First-principles data

r2SCAN gives AgCsF<sub>3</sub> (#140) (at 300 kelvin) a median heat-carrier MFP of 5.5 nm, a median speed of heat-carrying phonons of 1.8 km s⁻¹ and a τ<sub>median</sub> of heat-conducting phonons of 3.2 ps.